Crystal; Symmetry; System; experiment; Method; WF [eV]
(101) tetragonal NThTl surface; P4/nmm; -; -; DFT (r2SCAN); 3.30
(001) tetragonal Al4Mo2Zr surface; I4/mmm; -; -; DFT (r2SCAN); 3.88
(130) orthorhombic Al9Mg3Ni2 surface; Immm; ISPIN = 1; -; r2SCAN+rVV10; 4.27
Zr5CuBi3; P63/mcm; (11-20) surface; -; DFT (r2SCAN); 3.93
(105) tetragonal Mg2Sc2Y surface; I4/mmm; -; -; DFT (PBEsol); 3.66
(101) orthorhombic AlRu6Ti5 surface; Immm; -; -; DFT (r2SCAN); 3.99
(013) orthorhombic C2SiV5 surface; Immm; -; -; DFT (r2SCAN); 3.83
Nb14S5; Pnma; (100) surface; -; DFT (r2SCAN); 4.25
(211) D8m Cr5Si3 surface; -; ISPIN = 1; -; DFT (PBEsol); 4.72
(100) orthorhombic MoRe2Ti3 surface; Cmmm; -; -; DFT (r2SCAN); 4.64
MnAl5; R-3c; (01-12) surface; -; DFT (r2SCAN); 4.19
(10-10) hexagonal Au2Ga2Sn surface; P63/mmc; -; -; DFT (r2SCAN); 4.35
(111) monoclinic GaSnY2 surface; P21/m; -; -; r2SCAN+rVV10; 3.87
Ta2Te3; C2/m; (20-1) surface; -; rev-vdW-DF2; 4.83
(112) orthorhombic CuMg2 surface; Fddd; -; -; DFT (r2SCAN); 3.78
(110) tetragonal Nb4W5 surface; I4/mmm; -; -; DFT (r2SCAN); 4.59
VCuAl2; P4/mmm; (101) surface; -; r2SCAN+rVV10; 4.28
(110) orthorhombic As2GaNi8 surface; Immm; ISPIN = 1; -; r2SCAN+rVV10; 4.56
(1-10) triclinic NbO5W surface; P-1; -; -; DFT (r2SCAN); 5.84
NaZnGe; Imm2; (010) surface; -; DFT (r2SCAN); 2.69
(101) orthorhombic NiSnY surface; Pnma; ISPIN = 1; -; DFT (r2SCAN); 3.18
(201) monoclinic OsTa5 surface; C2/m; -; -; DFT (r2SCAN); 4.13
(10-12) hexagonal BiZr surface; P63/mmc; -; -; DFT (r2SCAN); 4.10
hexagonal WC; P-6m2; (11-20) surface; WC (P-6m2): work function = 3.7 eV; DFT (r2SCAN); 4.68